DFT results

[HISS] O vacancy decorated with NH near the interface of amorphous SiO2 on amorphous InGaZnO4, distance from interface 1 into the amorphous InGaZnO4: 3.3 Å (remark: one site in one model; a metastable level in HSE06; the passivant doesn't stay bonded at the defect; includes a wider rearrangement of the stack; an unsure charge correction; the same calculation in HSE06 missed its lab check): Fermi level above the amorphous InGaZnO4 VBM at which charge states +4 and +3 have equal formation energy = 2.05 eV, Fermi level above the amorphous InGaZnO4 VBM at which charge states +3 and +2 have equal formation energy = 1.78 eV
[HSE06] an O vacancy near the interface of amorphous Al2O3 on amorphous InGaZnO4, 2.4 Å into the amorphous InGaZnO4 from interface 1 (remark: one site in one model; a metastable level; the glass itself may hold the carrier; this method missed its lab check): Fermi level above the amorphous InGaZnO4 VBM at which charge states +1 and 0 have equal formation energy = 2.35 eV